DFT results

Task: estimate the optB86b-vdW result for a neutral interstitial Li atom in ordered Sn0.25Si0.25Ge0.5 (space group P3m1, trigonal) (36-atom cell, chemical potentials of the pure elements) (remark: doubtful: it includes the strain energy of another functional's geometry).
Answer: formation energy -0.21 eV

Q: What does PET-OMat-S (machine-learned potential) give for a neutral Au-on-Se antisite (4-fold site) in a sheet of AuInSe2 (36-atom cell, from the pure elements)?
A: The formation energy is 1.73 eV.

Task: estimate the rev-vdW-DF2 result for neutral antisite Se on the S sublattice in Hf2SSe2Te (space group Pm, monoclinic) (24-atom cell, chemical potentials of the pure elements) (remark: doubtful: it includes the strain energy of another functional's geometry).
Answer: formation energy 0.58 eV

Task: estimate the LDA result for a neutral Zn vacancy (site 1 of 3) in MgZn3O4 (space group P3m1) (32-atom cell, from the pure elements) (remark: doubtful: it includes the strain energy of another functional's geometry).
Answer: formation energy 6.41 eV

Task: estimate the LDA result for a neutral vacant Ga site (site 1 of 2) in InGa3N2As2 (space group Amm2, orthorhombic) (32-atom cell, chemical potentials of the pure elements).
Answer: formation energy 0.52 eV

Task: estimate the PET-MAD-S 1.6 (machine-learned potential) result for a neutral vacant As site in LaAsTe (space group Pnma, orthorhombic) (24-atom cell, chemical potentials of the pure elements).
Answer: formation energy 1.33 eV

Q: What does PBE+D3(BJ) give for a neutral Mo interstitial in WMoS4 (space group P-6m2) (24-atom cell, from the pure elements)?
A: The formation energy is 2.32 eV.

Task: estimate the PBE+D3(BJ) result for neutral antisite Sb on the Bi sublattice (site 2 of 3) in Bi3Sb3SeTe8 (space group P1, triclinic) (30-atom cell, chemical potentials of the pure elements).
Answer: formation energy 0.27 eV

Q: What does SevenNet-l3i5+D3(BJ) (machine-learned potential) give for a neutral Mo vacancy (next to 3 S and 3 Se) in Mo2SSe3 (space group P3m1) (24-atom cell, from the pure elements)?
A: The formation energy is 4.18 eV.

Q: What does PET-OMat-S (machine-learned potential) give for the neutral In self-interstitial in ordered In0.5Ga0.5P (space group P3m1, trigonal) (32-atom cell, chemical potentials of the pure elements)?
A: The formation energy is 2.25 eV.

Q: What does PBE give for a neutral vacant W site in HfWN2 (space group P-6m2, hexagonal) (36-atom cell, chemical potentials of the pure elements)?
A: The formation energy is -0.77 eV.

Q: What does r2SCAN give for a neutral vacant C site in Sc2CO (space group R-3m, rhombohedral) (28-atom cell, chemical potentials of the pure elements)?
A: The formation energy is 1.57 eV.

Task: estimate the PBE+D3 result for a neutral interstitial Li atom in 2H-ZnSe (in the selenium-rich limit, using a cell of 36 atoms) (remark: doubtful: it includes the strain energy of another functional's geometry).
Answer: formation energy 0.19 eV

Q: What does revPBE give for a neutral interstitial B atom in Li2PbIn (space group P4/mmm, tetragonal) (32-atom cell, chemical potentials of the pure elements) (remark: doubtful: it includes the strain energy of another functional's geometry)?
A: The formation energy is 2.92 eV.

Task: estimate the PBEsol result for neutral antisite Ti on the Hf sublattice in HfTiCO (space group R3m, rhombohedral) (28-atom cell, chemical potentials of the pure elements).
Answer: formation energy 0.01 eV

Q: What does PBE+D3(BJ) give for a neutral O interstitial in NiAs-type SnCu (space group P63/mmc) (32-atom cell, Cu-rich) (remark: doubtful: it includes the strain energy of another functional's geometry)?
A: The formation energy is 0.00 eV.

Task: estimate the SCAN result for a neutral Hf interstitial in Hf3ZrO8 (space group I-42m) (24-atom cell, from the pure elements) (remark: doubtful: it includes the strain energy of another functional's geometry).
Answer: formation energy 4.05 eV

Task: estimate the optB88-vdW result for a neutral Hf-on-Zr antisite in HfZr4O10 (space group I4/m) (45-atom cell, from the pure elements) (remark: doubtful: it includes the strain energy of another functional's geometry).
Answer: formation energy -0.24 eV

Task: estimate the RPBE result for a neutral Sn vacancy in SnGeO4 (space group Cmmm) (24-atom cell, from the pure elements) (remark: doubtful: it includes the strain energy of another functional's geometry).
Answer: formation energy 9.66 eV

Task: estimate the MACE-MPA-0 (machine-learned potential) result for a neutral vacant Al site in Cu3In2AlO6 (space group P-3m1, trigonal) (48-atom cell, chemical potentials of the pure elements).
Answer: formation energy 7.58 eV

Task: estimate the r2SCAN result for a neutral Te vacancy in InGaTe2 (space group R-3m) (28-atom cell, from the pure elements).
Answer: formation energy 1.64 eV

Task: estimate the r2SCAN+D4 result for neutral antisite Ga on the In sublattice in ordered In0.5Ga0.5S (space group P6_3mc, hexagonal) (+1.5% biaxial (0001) strain, 32-atom supercell, elemental reference states) (remark: doubtful: it includes the strain energy of another functional's geometry).
Answer: formation energy -0.17 eV

Task: estimate the SevenNet-0 (machine-learned potential) result for a neutral Cu interstitial in Ge5Si7 (space group Cm) (24-atom cell, Ge-rich).
Answer: formation energy 0.68 eV

Task: estimate the SevenNet-0+D3(BJ) (machine-learned potential) result for a neutral Rb vacancy (8-fold site) in Rb2Hf2O5 (space group P4/mmm) (36-atom cell, from the pure elements).
Answer: formation energy 3.96 eV

Task: estimate the SevenNet-l3i5 (machine-learned potential) result for neutral antisite Zr on the Na sublattice (site 2 of 2) in Na3ZrF8 (space group Cmcm, orthorhombic) (24-atom cell, chemical potentials of the pure elements).
Answer: formation energy -7.16 eV

Task: estimate the PBE result for a neutral Cu-on-Al antisite (15-fold site) in Cu2InAl3 (space group Fmm2) (36-atom cell, from the pure elements) (remark: doubtful).
Answer: formation energy 0.33 eV

Task: estimate the PBEsol result for a neutral Zr vacancy in Zr2CS MAX phase (space group P63/mmc) (32-atom cell, from the pure elements).
Answer: formation energy 5.16 eV

Q: What does MACE-MPA-0 (machine-learned potential) give for neutral antisite Al on the P sublattice in Al2NP (space group R-3m, rhombohedral) (28-atom cell, chemical potentials of the pure elements)?
A: The formation energy is 1.31 eV.

Q: What does PET-OMat-S (machine-learned potential) give for a neutral vacant N site in ZrNbN2 (space group P-6m2, hexagonal) (36-atom cell, chemical potentials of the pure elements)?
A: The formation energy is 2.62 eV.

Q: What does PBEsol give for a neutral vacant Se site in a sheet of NbSe2 (in the niobium-rich limit, using a cell of 36 atoms)?
A: The formation energy is 0.62 eV.

Q: What does PBEsol give for a neutral vacant Ir site (4-fold site) in ThIr2Si2 (space group P4/nmm, tetragonal) (30-atom cell, chemical potentials of the pure elements)?
A: The formation energy is 2.78 eV.

Task: estimate the optB86b-vdW result for a neutral Si-on-Ge antisite (site 2 of 2) in SiGe5N8 (space group I-4) (28-atom cell, from the pure elements) (remark: doubtful: it includes the strain energy of another functional's geometry).
Answer: formation energy -2.50 eV